First-principles data

| crystal | space group | functional | theoretical energy band gap [eV] |
|---|---|---|---|
| tetragonal NbSBr | I-4m2 | HSE06 hybrid DFT | 0.73 |